Simulation summary

- AlFe$_{2}$Cr (No. 123): RPA@PBEsol (remark: doubtful: it includes the strain energy of another functional's geometry) formation energy -0.08 eV per atom